Relaxed structures from a DFT study of the reaction Al-O + HCl → Al-Cl + H-O of one molecule with one Al-O bond in amorphous Al3O3N

They can include metastable forms, forms that only their symmetry keeps from distorting, and reference structures, such as a clean host or a free molecule. Many lattices were held, and may come from another functional. Learned potentials proposed many of the starting structures, and made any amorphous part.

A cell of the film with the gas or its products, at a minimum along the reaction's path (48 Al, 1 Cl, 1 H, 16 N and 48 O atoms), relaxed in r2SCAN+rVV10:
114
Lattice="10.8304 -0.0225 -0.1457 -0.0193 10.6242 0.0151 -0.1452 0.0149 10.4436" pbc="T T T"
Al 6.624 0.919 -0.017
O 9.424 3.242 0.097
Al 8.279 6.991 0.141
Al 2.201 8.976 0.118
Al 9.07 10.231 0.164
O 3.739 8.054 0.319
Al 0.543 5.821 0.43
Al 1.4 1.115 0.49
O 9.304 8.464 0.462
O 6.764 2.596 0.649
O 7.457 5.278 0.633
O 1.085 7.453 0.603
O 5.389 10.464 0.661
Al 5.864 6.036 0.837
N 6.596 7.76 0.796
O 8.043 0.541 1.28
Al 3.841 0.67 1.396
N 4.246 5.491 1.506
Al -0.037 8.499 1.676
O 1.466 9.515 1.673
O 4.596 2.226 1.756
Al 9.803 3.626 1.843
O 0.129 5.041 1.974
O 2.137 1.475 2.089
Al 3.952 3.804 2.201
Al 6.462 2.704 2.477
O 9.966 9.842 2.484
Al 6.816 8.009 2.589
O 3.953 10.045 2.735
Al 8.407 0.013 2.875
O 10.727 7.321 2.882
O 10.714 2.597 2.962
N 8.251 3.556 2.981
O 2.432 4.076 3.06
Al 4.006 6.352 3.116
O 8.013 6.777 3.111
Al 2.45 9.125 3.074
Al 1.079 5.961 3.262
Al 1.617 2.55 3.402
O 5.378 3.866 3.35
N 2.496 7.299 3.405
O 5.471 7.264 3.4
N 7.02 9.56 3.509
O 6.302 1.383 3.746
Al 5.318 10.392 3.812
Al 7.958 5.124 3.95
Al 9.463 7.254 4.051
O 9.297 0.833 4.248
Al 10.57 10.116 4.172
Al 9.326 2.623 4.319
O 1.531 9.971 4.351
O 9.459 5.631 4.777
N 9.449 8.861 4.931
N 4.079 5.739 4.984
Al 5.141 4.261 5.058
O 6.64 5.298 5.131
O 1.129 5.724 5.059
O 2.078 2.163 5.203
Al 2.578 6.733 5.233
Al 5.592 6.802 5.165
Al 7.584 9.28 5.263
N 4.27 10.602 5.374
Al 6.555 1.699 5.506
O 10.474 3.325 5.47
O 7.913 2.813 5.651
O 5.835 8.502 5.652
Al 3.641 1.594 5.941
Al 2.383 9.875 6.011
Al 10.693 5.114 6.114
N 5.089 2.75 6.192
N 7.053 0.109 6.391
Cl 7.972 7.333 6.472
N 2.737 8.087 6.473
Al 0.907 2.629 6.563
Al 10.125 8.638 6.599
O 0.673 9.851 6.652
Al 5.386 9.868 6.709
O 5.444 6.668 7.236
H 6.193 7.336 7.195
O 2.926 0.677 7.333
Al 8.174 3.432 7.286
O 9.327 4.722 7.407
N -0.107 6.989 7.369
O 1.199 4.144 7.452
O 0.306 1.573 7.817
Al 4.013 7.713 7.77
O 9.443 9.758 7.806
Al 8.152 0.305 7.852
Al 1.493 7.653 7.884
Al 5.158 2.963 8.14
O 8.68 1.998 8.218
Al 9.354 6.26 8.261
N 4.783 9.263 8.432
Al 0.278 10.48 8.39
N 6.769 3.947 8.452
Al 6.287 5.701 8.537
O 3.647 3.526 8.706
O 2.823 6.782 8.65
Al 3.844 0.305 8.848
O 5.337 1.368 8.906
O 7.675 6.72 8.88
O 1.288 9.062 8.947
Al 1.996 3.843 9.027
Al 10.211 2.158 9.272
O 7.538 10.501 9.454
O 5.018 6.018 9.652
N 10.486 0.452 10.018
O 1.023 2.714 10.027
O 9.681 6.018 9.979
Al 7.584 3.759 10.213
O 1.865 5.142 10.229
N 2.747 0.217 10.303
Al 3.306 6.254 10.322
Al 5.183 8.857 10.358
